Calculated properties

With r²SCAN+rVV10, we obtain for YPdAl4Ge2 (R-3m) a work of adhesion to Cu(001) by r2SCAN+rVV10 of 2.25 J/m², an energy of the interface with Cu(001) by r2SCAN+rVV10 of 0.92 J/m² and a wetting ratio with Cu(001) by r2SCAN+rVV10 of 0.551.
Calculations on a Fm-3m silver (110)/C2/m AlWO4 (20-1) junction with r²SCAN+rVV10 (remark: this method failed a lab check: work of separation) yield a work of separation of 0.880 J/m².
With r²SCAN+rVV10, we obtain for a Pnma SrCaSi (100)/F-43m cadmium selenide (110) junction a work of separation of 1.13 J/m², a shortest distance across of 2.47 Å and an interface dipole of -2.16 eV.
With r²SCAN+rVV10 with HSE06 band edges, we obtain for Fm-3m sodium bromide (100) deposited on Pm-3m cesium lead bromide (100) a valence offset (film less substrate) of -2.09 eV and a conduction offset (film less substrate) of 2.23 eV.
Calculations on a Ti3La gate on a-ZrO2 with DFT (r2SCAN) (remark: a learned potential made the glass; this method failed a lab check: effective work function on HfO₂) yield an effective work function of 3.59 eV.
With r²SCAN+rVV10, we obtain for a P-4m2 InGaP2 (112) [zincblende (110)]/Pnma lanthanum gallate (100) junction a work of separation of 1.45 J/m², a shortest distance across of 1.96 Å and an interface dipole of 1.39 eV.
Calculations on a P6_3/mmc tungsten diselenide (0001)/P-4m2 Ga2AsP (112) [zincblende (110)] junction with r²SCAN+rVV10 yield a work of separation of 0.266 J/m², a shortest distance across of 3.51 Å and an interface dipole of -0.0503 eV.
Calculations on Cu(001) on Al-ended V2AlC(0001) (211 MAX structure) with r²SCAN+rVV10 yield a work of separation of 3.70 J/m², a work of adhesion (at most twice the metal's surface energy) of 3.70 J/m², a contact angle of 33.7 degrees and a spacing of 1.98 Å.
With r²SCAN+rVV10 with HSE06 band edges, we obtain for R-3m LaCuO2 (01-12) deposited on P-3m1 AgScSe2 (10-12) a valence offset (film less substrate) of -1.59 eV and a conduction offset (film less substrate) of 0.875 eV.
Calculations on a P6_3/mmc Zr2InN (0001)/F-43m indium phosphide (111)B junction, fit 2 with r²SCAN+rVV10 yield a shortest distance across of 2.57 Å and an interface dipole of -0.550 eV.
Calculations on a F-43m gallium arsenide (110)/R-3c indium fluoride (01-12) junction with r²SCAN+rVV10 yield a work of separation of 0.838 J/m², a shortest distance across of 1.90 Å and an interface dipole of -0.386 eV.
Calculations on Fm-3m sodium telluride (110) deposited on I-42d copper gallium sulfide (110) with r²SCAN+rVV10 with HSE06 band edges yield a valence offset (film less substrate) of -0.721 eV and a conduction offset (film less substrate) of -0.185 eV.
Calculations on Pa-3 RuS2(100) on Fm-3m CaS(100) with r²SCAN+rVV10 with HSE06 band edges yield a valence offset (film less substrate) of 0.648 eV and a conduction offset (film less substrate) of -0.999 eV.
Calculations on R-3 zinc metagermanate (0001) deposited on R-3m SnSb2Te4 (0001) with r²SCAN+rVV10 with HSE06 band edges yield a valence offset (film less substrate) of -2.34 eV and a conduction offset (film less substrate) of 1.91 eV.
With r²SCAN+rVV10, we obtain for a R3m zirconium dichloride (0001)/Pm-3m cesium lead bromide (100) junction, fit 2 a work of separation of 0.232 J/m², a shortest distance across of 3.49 Å and an interface dipole of -0.177 eV.
Calculations on P4/nmm strontium hydride chloride (001) deposited on Fm-3m strontium sulfide (100), fit 2 with r²SCAN+rVV10 with HSE06 band edges yield a valence offset (film less substrate) of -1.61 eV and a conduction offset (film less substrate) of 0.0191 eV.
Calculations on K-terminated cubic perovskite-structured potassium magnesium fluoride (001) with a gold (111) overlayer with r²SCAN+rVV10 with HSE06 band edges yield an electron barrier of 6.09 eV.
Calculations on Im-3m tantalum (110) on a P4_2/nmc zirconia (101) substrate, fit 2 with r²SCAN+rVV10 with HSE06 band edges (remark: this method failed a lab check: a barrier's change between two metals on one substrate) yield an electron barrier of 1.44 eV and a hole barrier of 4.25 eV.
Calculations on Fm-3m Co2FeAl(110) on C2/m NbAs2(001) with r²SCAN+rVV10 yield a shortest distance across of 2.35 Å and a contact potential of 0.868 eV.
Calculations on ζ-Fe2N-structured ditungsten carbide (111) with a lead (001) overlayer with r²SCAN+rVV10 yield a work of separation of 1.96 J/m², a work of adhesion (at most twice the metal's surface energy) of 0.933 J/m², a contact angle of 0 degrees and a spacing of 1.74 Å.
Calculations on P4_2/mbc selenium dioxide (100) deposited on R-3c alumina (11-23) with r²SCAN+rVV10 with HSE06 band edges yield a valence offset (film less substrate) of -3.25 eV and a conduction offset (film less substrate) of -6.43 eV.
With HSE06 with spin–orbit coupling, we obtain for the InxAl1−xAs (x = 0.0625)/Zn0.5Mg0.5S0.875Se0.125 heterojunction, (110) orientation, at the in-plane lattice constant of GaAs (remark: this method failed a lab check: barrier for electrons) an electron barrier from the first layer into the second of 0.00736 eV.
With r²SCAN+rVV10, we obtain for I4/mmm Pt2Si(101) on I-43d Bi4Ge3O12(110) (remark: this method failed a lab check: work of separation) a work of separation of 1.06 J/m².
With r²SCAN+rVV10, we obtain for a Fm-3m rubidium telluride (110)/Pm-3m barium stannate (100) junction, fit 2 a work of separation of 0.875 J/m², a shortest distance across of 2.80 Å and an interface dipole of -0.862 eV.